Crystal & Case & Method & Remark & ΔG$_{ads}$ (harmonic approximation, 200 °C, 10 Pa) [eV] & ΔG$_{ads}$ (harmonic approximation, 300 °C, 10 Pa) [eV] & ΔG$_{ads}$ (harmonic approximation, 400 °C, 10 Pa) [eV] \\
\hline
Al(Me-amd)(C$_2$H$_5$)$_2$ adsorbed on Al/Rh-terminated RhAl(110) & Me-amd: N,N'-dimethylacetamidinate & rev-vdW-DF2 & this method missed its lab check on binding energies & -0.11 & 0.24 & 0.59 \\
dmbd adsorbed on Ru(0001) & dmbd: 2,3-dimethylbutadiene & optB88-vdW//rev-vdW-DF2 & the same calculation in rev-vdW-DF2 missed its lab check on binding energies & -0.96 & -0.66 & -0.37 \\
cyclo[C(CHCH3)CHCHCHCH] adsorbed on Al/Ir-terminated IrAl(110) & - & RPBE//rev-vdW-DF2 & the same calculation in rev-vdW-DF2 missed its lab check on binding energies & 0.59 & 0.89 & 1.18 \\
SiH$_2$I$_2$ on the Mo/Si-terminated (110) surface of tetragonal MoSi$_2$ & - & r2SCAN+rVV10//rev-vdW-DF2 & the same calculation in rev-vdW-DF2 missed its lab check on binding energies & -1.48 & -1.21 & -0.96 \\
cyclo[C(CH2CH3)CH2CH2CH2CH] adsorbed on Ni/Si-terminated NiSi(010) (axes b < a < c) & - & r2SCAN+rVV10//rev-vdW-DF2 & the same calculation in rev-vdW-DF2 missed its lab check on binding energies & -0.84 & -0.54 & -0.25 \\
MoF4 adsorbed on Mo(110) & - & RPBE//rev-vdW-DF2 & the same calculation in rev-vdW-DF2 missed its lab check on binding energies & -1.24 & -0.94 & -0.63 \\
C$_2$H$_2$ on W(110) & - & RPBE//rev-vdW-DF2 & the same calculation in rev-vdW-DF2 missed its lab check on binding energies & -2.58 & -2.32 & -2.06 \\
C$_2$H$_6$ adsorbed on the Si/Ti termination of Ti$_5$Si$_3$(0001) & - & r2SCAN+rVV10//rev-vdW-DF2 & the same calculation in rev-vdW-DF2 missed its lab check on binding energies; run without spin, with rev-vdW-DF2's change with spin added; the program warned about an electronic state & 0.64 & 0.85 & 1.05 \\
SiI$_3$CH$_2$CHCH$_2$(ads) on CoSi$_2$(111) with Si termination & - & optB88-vdW//rev-vdW-DF2 & the same calculation in rev-vdW-DF2 missed its lab check on binding energies & 0.68 & 1.01 & 1.33 \\
cyclo[CH(SiI$_3$)CHCHCHCH] on the Si termination of PtSi(011) (axis setting b < a < c) & - & optB88-vdW//rev-vdW-DF2 & the same calculation in rev-vdW-DF2 missed its lab check on binding energies & -0.81 & -0.48 & -0.15 \\
CH3CHNCH3 adsorbed on Al-terminated θ-CuAl2(001) & - & RPBE//rev-vdW-DF2 & the same calculation in rev-vdW-DF2 missed its lab check on binding energies & 0.26 & 0.55 & 0.83 \\
BH$_2$Cl on Rh(211) & - & rev-vdW-DF2 & this method missed its lab check on binding energies & -1.32 & -1.06 & -0.80 \\
cyclo[CH2CH2CH2CHCH] adsorbed on Si/Ti-terminated C54-TiSi2(131) (axes a < b < c) & - & rev-vdW-DF2 & this method missed its lab check on binding energies & 0.11 & 0.40 & 0.68 \\
SiI4 adsorbed on Ni-terminated δ-Ni2Si(100) (axes b < a < c) & - & optB88-vdW//rev-vdW-DF2 & the same calculation in rev-vdW-DF2 missed its lab check on binding energies; some starts fell apart, so it may be short-lived & -0.70 & -0.44 & -0.17 \\
adsorbed WCl$_5$ on Si-terminated tetragonal WSi$_2$(112) & - & r2SCAN+rVV10//rev-vdW-DF2 & the same calculation in rev-vdW-DF2 missed its lab check on binding energies & -1.75 & -1.46 & -1.18 \\
AlH$_2$F(ads) on Al$_3$Ta(110) with Al termination & - & optB88-vdW//rev-vdW-DF2 & the same calculation in rev-vdW-DF2 missed its lab check on binding energies & -0.70 & -0.44 & -0.18 \\
c-CH$_2$CH$_2$CH$_2$CHCH/Cu(111) & - & optB88-vdW//rev-vdW-DF2 & the same calculation in rev-vdW-DF2 missed its lab check on binding energies & 0.57 & 0.82 & 1.06 \\
SiH$_3$I on MnP-type RhSi(011), Si-terminated, in the b < a < c axis setting & - & optB88-vdW//rev-vdW-DF2 & the same calculation in rev-vdW-DF2 missed its lab check on binding energies; a pose with a barely broken bond is lower; some starts fell apart, so it may be short-lived & 0.52 & 0.78 & 1.04 \\
atomic F adsorbed on Al-terminated γ-TiAl(110) & - & r2SCAN+rVV10//rev-vdW-DF2 & the same calculation in rev-vdW-DF2 missed its lab check on binding energies; the slab's lower magnetic state isn't used & -4.17 & -3.96 & -3.75 \\
HBr(ads) on Al$_3$Ti(110) with Al termination & - & r2SCAN+rVV10//rev-vdW-DF2 & the same calculation in rev-vdW-DF2 missed its lab check on binding energies & 0.73 & 0.93 & 1.13 \\
Al(2,4-pentanedionato)(CH$_3$)$_2$ adsorbed on the (0001) face of Co & acac: acetylacetonate & rev-vdW-DF2 & this method missed its lab check on binding energies & 0.26 & 0.59 & 0.92 \\
CoCl$_2$ adsorbed on the Co/Si termination of CoSi(100) & - & rev-vdW-DF2 & this method missed its lab check on binding energies & -2.58 & -2.30 & -2.02 \\
CH3CCH adsorbed on Al-terminated RuAl(100) & - & rev-vdW-DF2 & this method missed its lab check on binding energies; the program warned about an electronic state & -0.40 & -0.14 & 0.11 \\
SiCl$_2$ on Ir(111) & - & RPBE//rev-vdW-DF2 & the same calculation in rev-vdW-DF2 missed its lab check on binding energies & -1.30 & -1.03 & -0.77 \\
AlFI$_2$ adsorbed on the Al/Ni termination of NiAl(110) & - & r2SCAN+rVV10//rev-vdW-DF2 & the same calculation in rev-vdW-DF2 missed its lab check on binding energies; a bond is so stretched that an adsorbate may be little more than its pieces; some starts fell apart, so it may be short-lived & -1.16 & -0.89 & -0.62 \\